Calculated properties

S₅SeSn₃, 2D sheet by HISS (remark: doubtful) -> electron affinity 4.96 eV
Cu₄NaS₃Se (P3m1) by AM05 (remark: doubtful: it includes the strain energy of another functional's geometry) -> energy of formation -0.32 eV/atom
BiSb₂ScSe₆, point defect Va_Sb× (3-fold site) in a sheet, supercell of 20 atoms by PBEsol (remark: doubtful) -> work function 5.81 eV
(110)-oriented PbSr₃Te₄ surface (P4/mmm), film thickness 6.6 Å by LDA -> ionization energy 4.87 eV
O₅Sb₂V (P1̄) by PBEsol -> largest spin moment on one atom 0.876 μB
B₃Ru₂ (P6₃/mmc), point defect Ga_Ru, 25% Ga doping by HSE06 -> density of states within about 0.4 eV of the Fermi level 0.324 states/eV per atom
Co₈CrHf₃ (R3m), point defect Va_Hf× (next to 12 Co, 3 Cr and 1 Hf), supercell of 36 atoms by PBEsol -> density of states within about 0.4 eV of the Fermi level 1.493 states/eV per atom, spin polarisation near the Fermi level 7.44 %, net spin moment of the cell 9.092 μB, largest spin moment on one atom 2.357 μB
(100)-oriented Mo₂O₆W surface (P4₂/mnm), film thickness 7.4 Å by PBEsol+DMFT -> largest lasting moment of a d shell in the paramagnet 0.835 μB, largest instantaneous moment of a d shell 1.797 μB, mass enhancement of the quasiparticles 1.734
I₅KNa₄ (Immm), point defect Va_I× (site 2 of 3), supercell of 30 atoms by vdW-DF-cx -> net spin moment of the cell 1.002 μB, largest spin moment on one atom 0.010 μB
YAuO2 (R-3m) by r2SCAN -> energy of formation -2.45 eV/atom
CmPt₂ (Fd3̄m), point defect Pt_Cm×, supercell of 24 atoms by WC -> density of states within about 0.4 eV of the Fermi level 0.588 states/eV per atom, spin polarisation near the Fermi level -1.46 %, net spin moment of the cell 48.3 μB, largest spin moment on one atom 6.665 μB
CdCs₂O₄Pb (P2/m) by r2SCAN -> mean distance from Cs to its 6 nearest neighbours 3.022 Å
Ni₅Pd₂Pt (Pmm2), point defect Va_Ni× (site 4 of 5), 32-atom supercell, elemental reference states by PBEsol -> defect formation energy 1.21 eV
Ge₂Sb₄SeTe₇ (Pm), point defect Va_Te× (site 6 of 7), 28-atom supercell, elemental reference states by rev-vdW-DF2 (remark: doubtful: it includes the strain energy of another functional's geometry) -> defect formation energy 1.66 eV
VPd5 (Cmmm) by HSE06 -> net moment 0.29 μB/atom
HfPd9Sn2 (P4/mmm), Al substituting for Sn, 1 in 4 by r2SCAN -> density of states within about 0.4 eV of the Fermi level 0.293 states/eV per atom
(101̄0)-oriented KRhSe₂ surface (P3̄m1), film thickness 16.5 Å by HSE06 -> surface energy 0.46 J/m2
cubic perovskite BaMoO₃, point defect Si_Mo, 1/8 substitution by r2SCAN -> density of states within about 0.4 eV of the Fermi level 0.362 states/eV per atom
(101̄0)-oriented Al₃Nb₂Pd surface (P6₃/mmc), film thickness 9.0 Å by mTASK -> density of states within about 0.2 eV of the Fermi level 0.561 states/eV per atom
IrSb2 (P21/c) by r2SCAN -> energy of formation -0.45 eV/atom
Ag₃CuLa₄ (P4/mmm) by r2SCAN -> volume 26.8 Å³/atom
BiO₆PbSb (P312) by optB88-vdW -> longitudinal speed of sound in a polycrystal 4.283 km/s, transverse speed of sound in a polycrystal 2.217 km/s, elastic Debye temperature 292.5 K
Br₄InRbTl₂ (P2/m), point defect Va_In×, supercell of 32 atoms by PBEsol -> mean outward shift of the defect site's first shell of neighbours 0.187 Å, largest shift of a host atom 0.409 Å
Li2PbGeCl6 (R3) by HSE06 -> lattice constant a 6.918 Å, lattice constant c 18.59 Å